Simulation summary

[PW6B95-D3(BJ)//ωB97X-D3(BJ)] Ta(CH3)3Cl2·CH3C(O)OH adduct preceding gas-phase protolysis to Ta(CH3C(O)O)(CH3)3Cl and HCl, spin-zero state (remark: not checked against measurements): relative enthalpy ΔH at 298 K (isolated reactants taken as zero) = -37.8 kJ/mol
[HSE06 hybrid DFT] F on O's site in amorphous Ga-Zn oxide (Ga:Zn = 5:1), at an O site originally bonded to Ga at 1.85 Å, Ga at 1.85 Å, Ga at 1.89 Å (remark: a learned potential made the glass; not checked against measurements; one site in one model; it settled at another place or with other bonds): Fermi level, counted upwards from the conduction band minimum, at which the ion takes two electrons and parts into a neutral O vacancy and a distant ion (charge +1) = -0.19 eV